Computed values

Within PBE+D3(BJ), sodium tetrachloroindate in R-3m is found to have an electron effective mass m* of 0.45 m_0.
Within SCAN, Se3Cl2 in P21/c (+2.4% axial strain in the [100] direction) is found to have an electron effective mass m* of 1.00 m_0.
Within optB88-vdW, Li2HfWO6 in R3 (remark: doubtful) is found to have an electron effective mass m* of 1.43 m_0.
Within PBE+D3, Zn2Ge2AsP3 in C2 (at p = 3 GPa) (remark: doubtful) is found to have an electron effective mass m* of 0.37 m_0.
Within r²SCAN, Li2PdSe2 in Immm is found to have an electron effective mass m* of 0.32 m_0.
CdZn3O4 in Amm2 was studied in PBE (remark: doubtful: the gap is so narrow that the bands may be inverted), where its electron effective mass m* equals 0.06 m_0.
Within r²SCAN, Zr2HfO6 in P-3m1 (at p = 10 GPa) is found to have an electron effective mass m* of 0.91 m_0.
Within PBEsol, ZrWO5 in Pmn21 is found to have an electron effective mass m* of 0.68 m_0.
Pb8Cd2S5Te5 in Cm (+2% uniaxial strain along [100]) was studied in PBE, where its electron effective mass m* equals 0.28 m_0.
alpha-lithium aluminum hexahydride (+1% axial strain in the [0001] direction) was studied in PBE+D3(BJ), where its electron effective mass m* equals 0.65 m_0.
Within PBEsol, Y2ScGaN4 in R3m is found to have an electron effective mass m* of 0.29 m_0.
Ca6GaN5 in P63/mcm (on the lattice of Sr6GaN5) was studied in PBEsol+D3, where its electron effective mass m* equals 0.30 m_0.
tetragonal BiOI in P4/nmm was studied in LDA, where its electron effective mass m* equals 0.26 m_0.
K2NaScF6 in P4/mmm (under biaxial strain of -0.8% in the (110) plane) was studied in LDA (remark: doubtful), where its electron effective mass m* equals 4.01 m_0.
ordered Al0.25In0.75N in Cm (-2.25% (010) biaxial strain, out-of-plane dimension fixed) was studied in LDA, where its electron effective mass m* equals 0.11 m_0.
lanthanum lutetium oxide in P3m1 was studied in WC, where its electron effective mass m* equals 1.15 m_0.
Within RPBE, SnSiO4 in F-43m is found to have an electron effective mass m* of 0.48 m_0.
CsTlTiF6 in P3m1 was studied in LDA (remark: doubtful), where its electron effective mass m* equals 6.83 m_0.
Within r²SCAN, Y6ScInN8 in R-3m is found to have an electron effective mass m* of 0.34 m_0.
Within vdW-DF-cx, BST50 in Pmm2 (+2.25% strain along the [100] axis, no transverse cell relaxation) is found to have an electron effective mass m* of 0.59 m_0.
Hf3ZrS8 in P-4m2 was studied in vdW-DF-cx, where its electron effective mass m* equals 0.48 m_0.
InGaAl2O6 in R3 (-1.2% biaxial strain in the (0001) plane) was studied in LDA, where its electron effective mass m* equals 0.34 m_0.
GaB4N5 in R3m was studied in r²SCAN, where its electron effective mass m* equals 0.49 m_0.
BaSrZr2O6 in Amm2 (under biaxial strain of +3% in the (001) plane) was studied in PBEsol, where its electron effective mass m* equals 0.50 m_0.
BaSrHf2O6 in P4/mmm was studied in rSCAN, where its electron effective mass m* equals 0.48 m_0.
Within PBEsol, Pb2OF2 in Cmmm is found to have an electron effective mass m* of 0.20 m_0.
Within PBE, LaBiAl2O6 in R32 (+2.25% shear strain between [1-100] and [0001]) (remark: doubtful: the cells may differ in a second way, such as a distortion that only some of them made, so their differences needn't come from the stated change) is found to have an electron effective mass m* of 0.36 m_0.
HfSn3O8 in C222 (-2.25% (001) biaxial strain, out-of-plane dimension fixed) was studied in r²SCAN, where its electron effective mass m* equals 0.35 m_0.
cubic CsGeBr3 in Pm-3m was studied in LDA, where its electron effective mass m* equals 0.07 m_0.
Ti4PdPt3Sn4 in P-43m (+4.5% shear strain between [110] and [001]) was studied in r²SCAN, where its electron effective mass m* equals 1.30 m_0.
Within PBE, ordered Si0.5Ge0.5 in P63mc (remark: doubtful: the gap is so narrow that the bands may be inverted) is found to have an electron effective mass m* of 0.25 m_0.
Ca2BiCl in P3m1 was studied in GLLB-SC, where its electron effective mass m* equals 0.31 m_0.